* a Si dangling bond (backed by three Si) with Sb in place of the Si near the interface of Al2O3 on Si(001), 0.9 Å into the Si from interface 1, the upper (001) face of Si against Al2O3: HSE06 (remark: one site in one model; not checked against measurements) passivation reaction energy (negative if exothermic) exchanging atoms with rhombohedral Sb and Si (Fermi level at mid-gap of Si) -0.64 eV
* Si dangling bond (backed by two Si and one Ge) with Sb in place of the Si near the interface of SiO2 on Si0.5Ge0.5(001) strained to Si, 0.8 Å into the Si0.5Ge0.5 from interface 2: r2SCAN (remark: one site in one model; not checked against measurements) passivation reaction energy (negative if exothermic) exchanging atoms with rhombohedral Sb and Si (Fermi level at mid-gap of Si0.5Ge0.5) -1.03 eV
* silicon dangling-bond site (two N and one O back-bonds) occupied by Sb, near the interface of a Si₄O₅N₂ layer on Si(001), 4.1 Å into the amorphous Si4O5N2 from interface 1: r2SCAN (remark: one site in one model; not checked against measurements) passivation reaction energy (negative if exothermic) exchanging atoms with rhombohedral Sb and Si (Fermi level at mid-gap of Si) 2.52 eV